Simulation summary

crystal, symmetry, case, functional, remark, result
HfTiZr6Pd4, I4mm, -, LDA, -, density of states within about 0.4 eV of the Fermi level 0.769 states/eV per atom
Ti6O, Cmmm, "(010) facet, 8.1 Å slab", BEEF-vdW, -, density of states within about 0.2 eV of the Fermi level 1.396 states/eV per atom
TiSnSe2Te2, P2/m, -, rVV10, -, computed band gap 0.00 eV
6H-Ba4Ta2O9, P6_3/m, "Ta-site Ir, 1-in-4 replacement", optB88-vdW, -, net spin moment of the cell 2 μB; largest spin moment on one atom 1.026 μB
Hf2MnB2, P4/mbm, "Mn-site Re, 1-in-6 replacement", r2SCAN, -, substitution energy -0.85 eV
Ca5MgTe4S2, C2/m, -, r2SCAN, doubtful, electron effective mass 0.41 electron masses
Li4Ba4Bi3Sb, I4mm, -, r2SCAN, -, hole mass (harmonic mean over directions) 0.209 m_e; energy of mixing from LiBaBi and LiBaSb in the P4/nmm structure 0.928 meV/atom
Mg2HgZnS4, I-42m, -, SOGGA, -, shear modulus (Hill average) 19.82 GPa; Young's modulus (Hill average) 53.93 GPa; elastic constant C11 81.03 GPa; elastic constant C12 58.68 GPa; elastic constant C13 56.25 GPa; elastic constant C33 76.64 GPa
InGeTe3, P-31m, "2D sheet, 1 monolayer", HSE06+D3(BJ), -, computed smallest direct gap 1.644 eV
NiNbO4, I41md, -, PBEsol+DMFT, -, largest lasting moment of a d shell in the paramagnet 0.855 μB; largest instantaneous moment of a d shell 1.383 μB
beta-CaB2H8, P4_2/m, "neutral H vacancy (site 3 of 3), relative to the pure elements, supercell of 44 atoms", HSE06, doubtful: it includes the strain energy of another functional's geometry, formation energy 1.95 eV
Sc2Ir3Zn, P-3m1, -, BLYP, -, formation energy -0.93 eV per atom